DFT results

GGA-PBEsol gives Ti2Ta2NbCo5 in P4/mmm (-3% biaxial strain in the (110) plane) (remark: doubtful) an energy relative to the unstrained cell of 16.77 meV/atom.

PET-OMat-S (machine-learned potential) gives lithium antimonide (LiSb2) in Cmcm (+0.75% equibiaxial strain in (100)) an energy relative to the unstrained cell of 0.582 meV/atom and a mean in-plane stress, positive in tension of 0.505 GPa.

PET-OMat-S (machine-learned potential) gives tungsten molybdenum oxide (W2MoO9) in Cmmm ((001) in-plane biaxial strain of +3.6%, no out-of-plane cell relaxation) an energy relative to the unstrained cell of 50.05 meV/atom and a mean in-plane stress, positive in tension of 13.33 GPa.

GGA-PBEsol predicts that an ultrathin sheet of Hf3S2Se2Te2 (+0.5% in-plane biaxial strain) has an energy relative to the unstrained cell of 0.369 meV/atom and a mean in-plane stress, positive in tension of 0.363 N/m.

GGA-PBEsol predicts that Ge2ZrSnO6 in R3m (-1% equibiaxial strain in (10-10)) has an energy relative to the unstrained cell of 1.586 meV/atom and a mean in-plane stress, positive in tension of -1.688 GPa.

EAM (force field) predicts that the Fe-Pt-Ni compound Fe3PtNi2 in C2/m (+2% equibiaxial strain in (001)) has an energy relative to the unstrained cell of 2.207 meV/atom and a mean in-plane stress, positive in tension of 0.021 GPa.

rigid-ion Morse (force field) gives GeSiO4 in P-421m (-1% biaxial strain in the (001) plane) an energy relative to the unstrained cell of 2.656 meV/atom and a mean in-plane stress, positive in tension of -4.904 GPa.

GGA-PBE gives LiTaO3 in C2/c (-1% biaxial strain in the (100) plane) an energy relative to the unstrained cell of 1.135 meV/atom and a mean in-plane stress, positive in tension of -1.192 GPa.

vdW-DF-cx predicts that tetragonal BaTiO3 in P4mm (-0.5% uniaxial strain along [001]) has an energy relative to the unstrained cell of 0.137 meV/atom and a uniaxial stress, positive in tension of -0.696 GPa.

PET-MAD-S 1.6 (machine-learned potential) predicts that AlB5N6 in Cm (-3.6% equibiaxial strain in (100)) has an energy relative to the unstrained cell of 43.81 meV/atom and a mean in-plane stress, positive in tension of -31.14 GPa.

LDA predicts that MgGeN2 in P3m1 (+1% biaxial strain in the (0001) plane) has an energy relative to the unstrained cell of 2.350 meV/atom and a mean in-plane stress, positive in tension of 3.179 GPa.

GGA-PBEsol predicts that the Ni-Au-Sn compound Ni3Au3Sn2 in Pm (+1% equibiaxial strain in (001)) has an energy relative to the unstrained cell of 0.636 meV/atom and a mean in-plane stress, positive in tension of 0.751 GPa.

GGA-PBE gives cubic WO3 (+1% axial strain in the [001] direction) an energy relative to the unstrained cell of 2.462 meV/atom and a uniaxial stress, positive in tension of 5.728 GPa.

PET-MAD-S 1.6 (machine-learned potential) predicts that HfZr4C2N3 in Cm (-1.6% equibiaxial strain in (001)) has an energy relative to the unstrained cell of 9.715 meV/atom and a mean in-plane stress, positive in tension of -8.034 GPa.

MACE-MPA-0 (machine-learned potential) predicts that NbAlN2 in P-3m1 (+2.4% biaxial strain in the (0001) plane, other dimensions held) has an energy relative to the unstrained cell of 21.95 meV/atom and a mean in-plane stress, positive in tension of 13.86 GPa.

revPBE predicts that LaH3 in Fm-3m (-1% uniaxial strain along [110]) has an energy relative to the unstrained cell of 0.166 meV/atom and a uniaxial stress, positive in tension of -0.516 GPa.

LDA gives Ca6SnGeO2 in P4/mmm (+1.2% biaxial strain in the (001) plane) an energy relative to the unstrained cell of 2.718 meV/atom and a mean in-plane stress, positive in tension of 1.716 GPa.

PET-OMAD-S (machine-learned potential) predicts that Mg2GeZnS4 in P4mm (+3% shear strain between [100] and [001]) has an energy relative to the unstrained cell of 1.988 meV/atom and a shear stress of 1.196 GPa.

LAK gives PbSiGe2 in Pmm2 (+3% axial strain in the [100] direction) an energy relative to the unstrained cell of 6.758 meV/atom and a uniaxial stress, positive in tension of 2.584 GPa.

GFN1-xTB (tight binding) predicts that B2NP in P3m1 (+1% uniaxial strain along [1-100]) has an energy relative to the unstrained cell of 1.109 meV/atom and a uniaxial stress, positive in tension of 3.880 GPa.

PET-OMat-S (machine-learned potential) gives ordered Ga0.75Al0.25N in P3m1 (-1.2% equibiaxial strain in (10-10)) an energy relative to the unstrained cell of 4.035 meV/atom and a mean in-plane stress, positive in tension of -4.701 GPa.

r2SCAN+D3(BJ) predicts that Al3As2Sb in Imm2 (-2% equibiaxial strain in (001)) has an energy relative to the unstrained cell of 7.211 meV/atom and a mean in-plane stress, positive in tension of -2.349 GPa.

PET-OMAD-S (machine-learned potential) predicts that lead strontium niobium oxide (PbSrNb2O6) in P4/mmm (-2.4% equibiaxial strain in (001)) has an energy relative to the unstrained cell of 19.34 meV/atom and a mean in-plane stress, positive in tension of -10.60 GPa.

MACE-MPA-0+D3(BJ) (machine-learned potential) gives ordered Hf0.5Ti0.5O2 in Pc (+1% axial strain in the [100] direction) an energy relative to the unstrained cell of 0.934 meV/atom and a uniaxial stress, positive in tension of 2.759 GPa.